Simulation summary

| formula | symmetry | theory | calculated band gap Eg [eV] |
|---|---|---|---|
| monoclinic K₂YScO₄ | P2/m | DFT-HSE06 | 5.37 |
| PbBeSiO4 | Cc | DFT-HSE06 | 5.40 |
| AgTaF6 | R-3 | DFT-HSE06 | 5.42 |
| tetragonal Sr₂GaTaN₄ | I4̄ | DFT-PBE | 2.57 |